Simulation summary

1. Nb3V (Pmma, orthorhombic): PET-OMat-S (machine-learned potential) ΔHf 0.05 eV/atom
2. ordered Sn0.75Ge0.25O2 (P2/m, monoclinic): SevenNet-l3i5 (machine-learned potential) ΔHf -1.60 eV/atom